First-principles data

Calculations on BaLaRuIn2 (P4/mmm) with DFT (r2SCAN) yield an interband ε2 (3 eV) of 14 and an interband ε2 (5 eV) of 5.9. With DFT (r2SCAN), we obtain for BaIn(AsO4)2 (C2/m) a volume of 15.7 Å³/atom.